First-principles data

We ran r²SCAN on a Ga atom (bonded to 4 O; 2.87 Å from the defect) at an O vacancy holding one H (charge -1; as H on metal; the missing O was bonded to 2 In and 1 Zn; nearest metals In at 2.0 Å, In at 2.1 Å, Zn at 2.4 Å, Ga at 2.8 Å and Ga at 2.9 Å) in glassy InGaZnO4 (remark: such values missed their lab check; a learned potential made the glass; metals trap two of the electrons, and in HSE06 such forms are almost never as stable as charge +1; the sign means little, as η is near 1) and found that its ⁷¹Ga C_Q is -8.8 MHz and its electric field gradient asymmetry parameter is 0.97.

We ran harmonic transition-state theory on RPBE//rev-vdW-DF2 on SiCl3N(CH3)2* decomposition to N(CH3)2* + SiCl3* on an Si-terminated IrSi(011) slab with axes labelled so that b < a < c (remark: only an estimate, as no saddle converged; further bonds break past the saddle) and found that its common logarithm of the rate constant of the back reaction in s⁻¹ per site, at 300 °C and unit coverages is -2.2 and its log10 γ at 300 °C, γ = reaction probability per gas-surface collision is -12.6.

When SiHCl2(ads) → SiCl2(ads) + H(ads) on Si-terminated PtSi(011) (axes b < a < c) is calculated with r2SCAN+rVV10//rev-vdW-DF2 (remark: the same calculation in rev-vdW-DF2 missed its lab check), the intrinsic activation energy of the surface step, from the adsorbed reactant is 0.63 eV.

We ran ωB97M-V//ωB97X-D3(BJ) on dissociative electron ionisation of an isolated IrBr molecule into Ir⁺, neutral Br and 2 outgoing electrons (remark: not checked against measurements; includes a large, rough spin-orbit shift; a ground state's spin is unsure) and found that its 0 K thermochemical threshold energy is 11.91 eV.

When oxygen interstitial (O_i) in amorphous Ga-Zn oxide with Ga:Zn = 1:5 (peroxo species when q = 0, r(O–Zn) = 2.03, 2.04 Å and, for the partner atom, r(O′–Zn) = 1.90, 2.16 Å) is calculated with HSE (remark: a learned potential made the glass; not checked against measurements, and a related check on crystals missed; a single hole may be bound too weakly; one site in one model), the E_CBM - E(0/-1) is 1.28 eV, the E_CBM - E(-1/-2) is 1.47 eV, the acceptor ionization energy (0/-1) is 1.25 eV and the E(-1/-2) - E_VBM is 1.06 eV.

When ZrO2:La (Pca2₁, 12.5% cation-site substitution, 3.12% of O sites vacant for charge balance) (coherently strained (001) film, 0% biaxial, disorder represented by one Zr28La4O62 quasirandom cell, single ferroelectric domain, 1-axis long, 3-axis parallel to the fluorite-referenced polarization) is calculated with r²SCAN (remark: not checked against measurements; the polar phase is strongly distorted), the stiffness coefficient C11 is 277 GPa, the stiffness coefficient C22 is 364 GPa, the stiffness coefficient C33 is 354 GPa, the stiffness coefficient C23 is 129 GPa, the stiffness coefficient C13 is 88 GPa and the stiffness coefficient C12 is 111 GPa.

We ran RPBE on Si at the Σ7 (321)[-111] symmetric tilt grain boundary in fcc Ir (one solute atom per 0.83 nm²) (remark: only its sign in r2SCAN was checked against measurements) and found that its Rice-Wang ΔW_sep per solute, most favorable free-surface site on either side of the fracture (< 0 embrittling) is -0.95 eV.

We ran r2SCAN with semicore states on a Zn atom (bonded to 4 O at 1.91 to 2.04 Å) in amorphous In-Ga-Zn oxide (In:Ga:Zn = 5:1:3) (defect-free, quenched sample 4) (remark: such values missed their lab check; a learned potential made the glass) and found that its ⁶⁷Zn quadrupole coupling constant (C_Q) is -20.2 MHz.

We ran RPBE on rescaled rev-vdW-DF2 geometries on a layer of atomic O on the Si-terminated CoSi2(111) surface (oxygen coverage 10.1 nm⁻²) (remark: the same calculation in rev-vdW-DF2 missed its lab check on pure metals; the thin clean slab is slightly more stable with its upper planes slid; the layer reconstructs the surface, and other reconstructions may be lower; metastable, as a structure with a displaced host atom lies lower) and found that its mean adsorption energy per O atom (O taken from gaseous H2O minus H2, negative if exothermic) is -0.35 eV.

We ran HSE06 on r2SCAN geometries on an O atom (bonded to 4 In; 3.21 Å from the defect) at an O vacancy (charge +2; the missing O was bonded to 4 In; nearest metals In at 2.4 Å, In at 2.5 Å, In at 2.6 Å, In at 3.1 Å and In at 3.2 Å) in amorphous In-Ga oxide (In:Ga = 3:1) (remark: such values missed their lab check; a learned potential made the glass; includes a lasting rearrangement of the glass) and found that its ¹⁷O C_Q is 3.79 MHz.

When Si on Sn's site in rutile SnO2 (P42/mnm) (in its lowest form at each charge) is calculated with r²SCAN (remark: not checked against measurements), the minimum principal component of the elastic dipole tensor for q = 0 (positive = expansive) is -23.8 eV, the intermediate principal elastic dipole component, charge 0 (sign convention: positive = expansive) is -17.4 eV and the largest principal value of the elastic dipole tensor in charge state 0 (positive for lattice expansion) is -15.8 eV.

When bromine transfer from adsorbed SiBrCl2 to the Si-terminated (10-11) surface of hexagonal MoSi2 to form adsorbed SiCl2 is calculated with RPBE//rev-vdW-DF2 (remark: not checked against measurements; the surface itself rearranges), the ΔE_rxn (species adsorbed separately) is -0.66 eV.

We ran r2SCAN molecular dynamics on one impact of a neutral 25 eV H atom on bare Cu(111) (incident along the normal, on a line that passes 0.71 Å from Cu at the top and 1.90 Å from Cu at the top, slab at 0 K, depths below the host's highest atom, negative above it) (remark: the total energy wasn't well conserved; one trajectory, not a mean; leaves out the loss to the electrons, which may be larger) and found that its slab kinetic energy at 5.7 fs is 0.26 eV, its slab kinetic energy at 6.6 fs is 0.26 eV, its slab kinetic energy at 12 fs is 0.29 eV, its slab kinetic energy at 16.8 fs is 0.54 eV, its slab kinetic energy at 21.7 fs is 0.98 eV and its slab kinetic energy at 23.5 fs is 1.12 eV.

When the reaction OH* + EtSH → SEt* + H2O (EtSH = ethanethiol) on SiOCH model surface of methylated a-SiO2 (2.8 Si-CH3/nm², 1.4 OH/nm²) (at a gas pressure of 10 Pa, in a 1.45 nm² simulation cell) is calculated with transition-state theory on rev-vdW-DF2//r2SCAN+rVV10 (remark: this method missed its lab check on sticking probabilities; one patch of a glass that a learned potential made; the slab may have a lower form; with estimated vibrations), the log10(r_net / s⁻¹) per site at 150 °C, competing reactions neglected is -12.7, the log10(r_net / s⁻¹) per site at 250 °C, competing reactions neglected is -10.3, the log10(r_net / s⁻¹) per site at 350 °C, competing reactions neglected is -8.7 and the log10(r_net / s⁻¹) per site at 450 °C, competing reactions neglected is -7.5.

When C2H4⁺ formation by elimination of neutral Ru(CO)3 from gas-phase Ru(C2H4)(CO)3⁺ is calculated with ωB97M-V//ωB97X-D3(BJ) (remark: not checked against measurements; far from the other functionals), the fragmentation energy at 0 K is 4.71 eV.

When the etch step (*Si)2GeCl2 → the surface without it + GeCl2(g) (GeCl2 leaving; once the site has reacted with 1 Cl2) on Cl-terminated Si0.5Ge0.5(100)-(2×1) surface with one Cl per dimer atom (reactant-state bonds at one Ge centre: r(Ge–Cl) = 2.14/2.24 Å, r(Ge–Si) = 2.37/2.46 Å, cell area = 1.22 nm²) is calculated with transition-state theory on r2SCAN+rVV10 (remark: this method missed its lab check on barriers; a lower path may exist; includes the strain of a crowded layer; one random arrangement of the alloy), the log10 of the rate constant for crossing the barrier (in s⁻¹) at 25 °C is -10.0, the log10 of the rate constant for crossing the barrier (in s⁻¹) at 250 °C is 0.1 and the log10 of the rate constant for crossing the barrier (in s⁻¹) at 600 °C is 5.4.